With DFT-r2SCAN, we obtain for ScGaC (space group Cmcm) a ΔHf of -0.5 eV/atom.
Calculations on ordered Sr0.5Ca0.5SiP2 (space group I-4) with r2SCAN+rVV10 yield a ΔHf of -0.8 eV/atom.
With DFT-r2SCAN, we obtain for Rh2CoAl (space group Fm-3m) a ΔHf of -0.5 eV/atom.
With DFT-r2SCAN, we obtain for Ba(OH)I (space group R3m) a ΔHf of -2.0 eV/atom.
With r2SCAN+rVV10, we obtain for Lu2SnSe4 (space group Fd-3m) a ΔHf of -1.5 eV/atom.
With optB86b-vdW, we obtain for ordered In0.5Al0.5PS4 (space group P222) a ΔHf of -0.4 eV/atom.
Calculations on CuGaTe2 (space group Pna21) with r2SCAN+rVV10 yield a ΔHf of -0.3 eV/atom. Measurements on CuGaTe2 (I-42d) find a formation enthalpy of -168.2 kJ/mol.
Calculations on CdSb2Se4 (space group R-3m) with r2SCAN+rVV10 yield a ΔHf of -0.4 eV/atom.
Calculations on KSnBO3 (space group P-3m1) with DFT-r2SCAN yield a ΔHf of -2.1 eV/atom.
Calculations on HfTi2Se3S3 (space group R3) with r2SCAN+D4 yield a ΔHf of -1.5 eV/atom.
With r2SCAN+rVV10, we obtain for B2S3 (space group P21/c) a ΔHf of -0.5 eV/atom. In the lab, B2S3 (P21/c) shows a formation enthalpy of -60.3 kcal/mol (298.15 K, crystalline).
Calculations on ThAu2Si2 (space group I4/mmm) with r2SCAN+rVV10 yield a ΔHf of -0.6 eV/atom.
With DFT-r2SCAN, we obtain for SrCa2In2Ge (space group Cmcm) a ΔHf of -0.6 eV/atom.
Calculations on Na2MgH4 (space group I4/mmm) with r2SCAN+rVV10 yield a ΔHf of -0.3 eV/atom.
Calculations on Bi2Pd2Te5 (space group P-3m1) with DFT-r2SCAN yield a ΔHf of -0.2 eV/atom.
With DFT-HSE06, we obtain for RbCaSb (space group P4/nmm) a ΔHf of -0.9 eV/atom.
Calculations on La3AsBr3 (space group Pm-3m) with r2SCAN+rVV10 yield a ΔHf of -1.9 eV/atom.
With r2SCAN+rVV10, we obtain for Na8OF3 (space group R-3m) a ΔHf of -1.7 eV/atom.
With r2SCAN+rVV10, we obtain for ordered Cs0.5Rb0.5CuSe (space group Amm2) a ΔHf of -0.8 eV/atom.
With DFT-r2SCAN, we obtain for K2CoTlH6 (space group Fm-3m) a ΔHf of -0.2 eV/atom.
With r2SCAN+rVV10, we obtain for RbNaTe (space group P-62m) a ΔHf of -1.2 eV/atom.
With DFT-r2SCAN, we obtain for Rb2Hf2SnO7 (space group P-1) a ΔHf of -2.7 eV/atom.
Calculations on Ge3AsTe2 (space group R-3m) with r2SCAN+rVV10 yield a ΔHf of 0.0 eV/atom.
Calculations on Li3Pd2Pt (space group P-62m) with DFT-r2SCAN yield a ΔHf of -0.5 eV/atom.